DFT results

Pd3Ga7 [Im-3m]
functional: vdW-DF-C09
remark: doubtful: it includes the strain energy of another functional's geometry
enthalpy of formation: -0.4 eV atom⁻¹